Calculated properties

Ti8C5 (R-3m), -2.25% biaxial strain in the (0001) plane, other dimensions held by PBE -> mean NN distance 2.092 Å, shortest Ti–neighbor distance in the first coordination shell 2.084 Å, d_max from Ti to its first coordination shell 2.132 Å